First-principles data

BaYCuTe2S (space group Cmcm)
functional: r2SCAN + spin-orbit coupling
remark: The undoped crystal's own electrons and holes change the coefficient by 10 μV/K or more up to 10¹⁹ per cm³ at 900 K, and the second set's often at heavier doping and lower temperature too. Those values hang on the gap, and on giving electrons and holes the same relaxation time. r2SCAN usually makes a gap too narrow. HSE06 gives these bands a gap of 1.06 eV
intrinsic carrier concentration ni at T = 300 K: 1.7e+13 per cm³

wurtz-kesterite Li₂ZnSnSe₄
functional: r2SCAN + spin-orbit coupling
intrinsic carrier concentration ni at T = 900 K: 4.6e+14 per cm³

HgCd3S4 (space group Pmn21)
functional: r2SCAN + spin-orbit coupling
intrinsic carrier concentration ni at T = 600 K: 3e+14 per cm³

orthorhombic Ag₃(PF₆)F₂ (space group C222, no. 21)
functional: r2SCAN + spin-orbit coupling
remark: The holes are so heavy that they may hop rather than move in bands, which the calculation assumes
intrinsic carrier concentration ni at T = 900 K: 5.4e+15 per cm³

FeTiTe (space group F-43m)
functional: HSE06 + spin-orbit coupling
intrinsic carrier concentration ni at T = 900 K: 5.1e+15 per cm³

orthorhombic Sr₄AsNTe (space group Cmcm, no. 63)
functional: r2SCAN + spin-orbit coupling
remark: The undoped crystal's own electrons and holes change the coefficient by 10 μV/K or more up to 10¹⁹ per cm³ at 900 K, and the second set's often at heavier doping and lower temperature too. Those values hang on the gap, and on giving electrons and holes the same relaxation time. r2SCAN usually makes a gap too narrow. HSE06 gives these bands a gap of 1.13 eV
intrinsic carrier concentration ni at T = 300 K: 2.7e+13 per cm³

SrZrSe3 (space group Pnma)
functional: HSE06 + spin-orbit coupling
intrinsic carrier concentration ni at T = 300 K: 1.4e+13 per cm³

anorpiment (As₂S₃) (space group P1̄, no. 2)
functional: r2SCAN + spin-orbit coupling
intrinsic carrier concentration ni at T = 900 K: 7.8e+14 per cm³

hexagonal La₃CuSiS₇ (space group P6₃, no. 173)
functional: r2SCAN + spin-orbit coupling
intrinsic carrier concentration ni at T = 900 K: 1.5e+15 per cm³

rhombohedral ordered MgTe₀.₂₅Se₀.₇₅ (space group R3m, no. 160)
functional: r2SCAN + spin-orbit coupling
intrinsic carrier concentration ni at T = 900 K: 1.2e+14 per cm³

rhombohedral indium telluride InTe (space group R3m, no. 160)
functional: r2SCAN + spin-orbit coupling
remark: The undoped crystal's own electrons and holes change the coefficient by 10 μV/K or more up to 10¹⁸ per cm³ at 900 K, and the second set's often at heavier doping and lower temperature too. Those values hang on the gap, and on giving electrons and holes the same relaxation time. r2SCAN usually makes a gap too narrow. HSE06 gives these bands a gap of 0.90 eV
intrinsic carrier concentration ni at T = 300 K: 3.1e+13 per cm³

monoclinic RhSi₃P₃ (space group P2₁, no. 4)
functional: r2SCAN + spin-orbit coupling
intrinsic carrier concentration ni at T = 600 K: 2.5e+14 per cm³

trigonal Ba₃Te₂S (space group P3̄m1, no. 164)
functional: HSE06 + spin-orbit coupling
intrinsic carrier concentration ni at T = 900 K: 2.4e+14 per cm³

grumiplucite (Bi₂HgS₄)
functional: HSE06 + spin-orbit coupling
intrinsic carrier concentration ni at T = 600 K: 8.5e+13 per cm³

tetragonal ordered BeTe₀.₆Se₀.₄ (space group I4̄m2, no. 119)
functional: r2SCAN + spin-orbit coupling
intrinsic carrier concentration ni at T = 900 K: 1.2e+14 per cm³

monoclinic barium strontium telluride Ba₅SrTe₆ (space group C2/m, no. 12)
functional: HSE06 + spin-orbit coupling
intrinsic carrier concentration ni at T = 900 K: 2.7e+14 per cm³

As2Te2Se (space group R-3m)
functional: HSE06 + spin-orbit coupling
intrinsic carrier concentration ni at T = 300 K: 4.6e+13 per cm³

monoclinic barium indium oxide BaIn₂O₄ (space group P2₁/c, no. 14)
functional: r2SCAN + spin-orbit coupling
intrinsic carrier concentration ni at T = 900 K: 9.4e+14 per cm³

cubic TlBa₂SbO₆ (space group Fm3̄m, no. 225)
functional: HSE06 + spin-orbit coupling
intrinsic carrier concentration ni at T = 600 K: 1.6e+15 per cm³

cubic barium bismuth indium oxide Ba₂BiInO₆ (space group Fm3̄m, no. 225)
functional: HSE06 + spin-orbit coupling
intrinsic carrier concentration ni at T = 600 K: 1e+16 per cm³
intrinsic carrier concentration ni at T = 900 K: 3.6e+17 per cm³

triclinic calcium titanium nitride Ca₄TiN₄ (space group P1̄, no. 2)
functional: r2SCAN + spin-orbit coupling
intrinsic carrier concentration ni at T = 900 K: 1.2e+15 per cm³

orthorhombic lanthanum copper magnesium sulfide LaCuMg₂S₄ (space group Cmcm, no. 63)
functional: HSE06 + spin-orbit coupling
intrinsic carrier concentration ni at T = 900 K: 2.2e+14 per cm³

hexagonal thallium scandium sulfide TlScS₂ (space group P6₃/mmc, no. 194)
functional: HSE06 + spin-orbit coupling
intrinsic carrier concentration ni at T = 600 K: 3.7e+14 per cm³

trigonal ordered W₀.₅Mo₀.₅S₂ (space group P3̄m1, no. 164)
functional: HSE06 + spin-orbit coupling
intrinsic carrier concentration ni at T = 600 K: 2.4e+14 per cm³